First-principles data

Task: estimate the DFT-PBEsol result for a 2-atom In cluster on the bare (001) surface of tetragonal, β-Mo2N-type W2N (lowest-energy isomer identified, without surface reaction) (remark: the same calculation in r2SCAN+rVV10 missed its lab check; the surface is metastable, as it has a lower form).
Answer: −E_form per atom of the adsorbed cluster, relative to isolated adatoms (positive = stable) -0.17 eV, binding energy of one atom to the rest of the adsorbed cluster, relative to an isolated adatom (positive if bound) -0.33 eV and E_b/n relative to isolated gas-phase atoms (positive = bound) 3.34 eV